First-principles data

r2SCAN+rVV10 run on OH-terminated α-Al2O3(0001) with terminal and bridging OH densities of 5.1 and 5.1 nm⁻², respectively, surface Al atom (bonded to 6 O; 3.3 Å below the surface's top heavy atom; one of 14 alike) finished: minimum bond distance r_min(Al–O) = 1.78 Å, longest Al–O bond = 1.98 Å